Calculated properties

Calculations on the (10-10) facet of HfTiN2 (No. 164) (3.6-Å-thick slab) with r2SCAN meta-GGA yield a workfunction of 3.5 eV.

Calculations on CdHg2Se2Te (No. 36) with DFT (PBEsol) yield a lowest optical phonon frequency at Γ (imaginary shown as negative) of 20.62 cm^-1.

With HSE06 hybrid DFT, we obtain for a neutral bismuth-on-palladium antisite in Pd6BiO8 (No. 225) (30-site supercell, all Δμ = 0 relative to the elemental phases) (remark: doubtful: it includes the strain energy of another functional's geometry) a formation enthalpy of -0.6 eV.

With r2SCAN-L, we obtain for an antimony dopant on a selenium site in beryllium selenide (No. 129) (1-in-16 replacement) (remark: doubtful: it includes the strain energy of another functional's geometry) a substitutional energy of 3.1 eV.

Calculations on a neutral palladium vacancy (12-fold site) in CoPd5As (No. 123) (28-atom supercell) with EV93 yield a density of electronic states g(E) within roughly 0.4 eV on either side of the Fermi level of 0.655 states/eV per atom, a spin polarisation near the Fermi level of -8.61 %, a cell spin magnetic moment of 0.279 μB and a largest local magnetic moment (spin contribution) of 2.286 μB.

Calculations on HfTiNbMn3 (No. 139) with BEEF-vdW yield a density of electronic states g(E) within roughly 0.4 eV on either side of the Fermi level of 0.993 states/eV per atom, a spin polarisation near the Fermi level of -35.83 % and a largest local magnetic moment (spin contribution) of 0.890 μB.

Calculations on the (100) surface of TiV5 (Cmmm) (10.8 Å film) with MEAM (force field) yield a surface formation energy of 2.2 J/m².

Calculations on GaAl2Te3 (C2/m) with r2SCAN+rVV10 (remark: doubtful: it includes the strain energy of another functional's geometry) yield an enthalpy of formation of -0.4 eV atom⁻¹.

Calculations on a zirconium dopant on a titanium site in dititanium trioxide (No. 71) (7.14% Zr doping) with HSE06 hybrid DFT (remark: doubtful: the cell isn't fully relaxed) yield a density of electronic states g(E) within roughly 0.4 eV on either side of the Fermi level of 0.085 states/eV per atom.

Calculations on the (010) facet of BeZnS2 (No. 31) (14.5-Å-thick slab) with HSE06 hybrid DFT yield a surface formation energy of 0.5 J/m².

With r2SCAN+SOC, we obtain for a titanium dopant on a vanadium site in VAgGa (No. 129) (1-in-8 replacement) a density of electronic states g(E) within roughly 0.4 eV on either side of the Fermi level of 0.475 states/eV per atom.

Calculations on a platinum dopant on a niobium site in C15 NbCr2 (1-in-8 replacement) with SG4 yield a substitutional energy of -0.3 eV.

With HSE06 hybrid DFT, we obtain for Zn substituting for Ge in A15 Mo3Ge (Pm-3n) (1 in 8) a substitutional energy of 0.6 eV.

With HSE06 hybrid DFT, we obtain for Zn substituting for B (site 1 of 2) in SnB4O7 (Pmn21) (1 in 16) (remark: doubtful: a hybrid seldom loses a moment, so this one has probably kept a false state from its start) a calculated max. energy gap near E_F of 4.318 eV, a calculated E_gap (HOMO-LUMO) of 0.000 eV, a cell spin magnetic moment of 0.000 μB and a largest local magnetic moment (spin contribution) of 0.000 μB.

Calculations on an antimony dopant on a selenium site (site 2 of 4) in Ta2WMoSe8 (No. 187) (1-in-32 replacement) with rVV10 yield a density of electronic states g(E) within roughly 0.4 eV on either side of the Fermi level of 0.492 states/eV per atom.

With r2SCAN meta-GGA, we obtain for a (100) film of BaPtGa3 (about 11 Å thick, with In for the outermost Ga) a workfunction of 3.6 eV.

Calculations on a neutral indium-on-tellurium antisite (site 2 of 3) in In8Te3Se3S2 (No. 6) (32-site supercell, all Δμ = 0 relative to the elemental phases) with r2SCAN+D3(BJ) yield a formation enthalpy of 2.5 eV.

With optB86b-vdW, we obtain for a bismuth dopant on an indium site in inverse perovskite Ti3InN (1-in-8 replacement) (remark: doubtful: it includes the strain energy of another functional's geometry) a substitutional energy of 1.3 eV.

Calculations on ZrTa4Nb3N8 (No. 156) with r2SCAN meta-GGA yield an enthalpy of formation of -1.3 eV atom⁻¹.

With DFT (PBEsol), we obtain for Cd4Zn3S7 (Imm2) (remark: doubtful) an ε_s of 10.

With DFT (PBEsol), we obtain for a neutral chromium vacancy in TaWCr4 (No. 216) (24-atom supercell) a density of electronic states g(E) within roughly 0.4 eV on either side of the Fermi level of 1.084 states/eV per atom.

With vdW-DF-cx, we obtain for a ruthenium dopant on an iridium site (site 2 of 3) in Y2FeIr4P3 (No. 21) (1-in-12 replacement) a density of electronic states g(E) within roughly 0.4 eV on either side of the Fermi level of 0.385 states/eV per atom, a spin polarisation near the Fermi level of 2.27 %, a cell spin magnetic moment of 7.121 μB and a largest local magnetic moment (spin contribution) of 2.290 μB.

With SCAN, we obtain for a neutral aluminum-on-rhodium antisite in W2RhAl5 (No. 123) (32-atom supercell) a density of electronic states g(E) within roughly 0.4 eV on either side of the Fermi level of 0.464 states/eV per atom.

Calculations on a lithium dopant on a zinc site (site 1 of 4) in IrCuZn6 (No. 25) (1-in-24 replacement) with vdW-DF-cx yield a density of electronic states g(E) within roughly 0.4 eV on either side of the Fermi level of 0.299 states/eV per atom.

With r2SCAN meta-GGA, we obtain for the (100) facet of CaPtPdGa2 (No. 129) (6.1-Å-thick slab) a nearest-neighbor distance averaged over all atoms of 2.598 Å, a film thickness (nucleus to nucleus) of 4.526 Å and a shortest interatomic distance d_min of 2.456 Å.

Calculations on P substituting for O (site 2 of 3) in thortveitite-type Sc2Ge2O7 (C2/m) (1 in 21) with HSE06 hybrid DFT yield a calculated max. energy gap near E_F of 2.075 eV, a calculated E_gap (HOMO-LUMO) of 2.075 eV, a cell spin magnetic moment of 1 μB and a largest local magnetic moment (spin contribution) of 0.393 μB.

With optB88-vdW, we obtain for the (010) facet of Sc2Pt4AlGe (No. 38) (5.3-Å-thick slab) a workfunction of 4.0 eV.

With vdW-DF3-opt2, we obtain for an aluminum dopant on a tin site (site 3 of 3) in Sn3Ge5 (No. 8) (1-in-12 replacement) a density of electronic states g(E) within roughly 0.4 eV on either side of the Fermi level of 0.138 states/eV per atom.

Calculations on a neutral selenium vacancy (site 8 of 10) in Ta2Nb2MoSe10 (No. 160) (45-atom supercell) with HISS yield a density of electronic states g(E) within roughly 0.4 eV on either side of the Fermi level of 0.418 states/eV per atom.

Calculations on HfPTe (Immm) with HSE06 hybrid DFT (remark: doubtful: it includes the strain energy of another functional's geometry) yield an enthalpy of formation of -1.0 eV atom⁻¹.

Calculations on Zr2TiS6 (C2/m) with DFT-LDA (remark: doubtful: it includes the strain energy of another functional's geometry) yield an enthalpy of formation of -1.6 eV atom⁻¹.

With r2SCAN meta-GGA, we obtain for B19′ PdTi a density of electronic states g(E) within roughly 0.4 eV on either side of the Fermi level of 1.020 states/eV per atom.